Simulation summary

compound; symmetry; case; method; theoretical energy gap [eV]
Hf5In; No. 189; (10-10) face, 18.8 Å thick; HSE06; 0.00
Mg2AuAg; No. 225; (110) face, 11.5 Å thick; r²SCAN; 0.00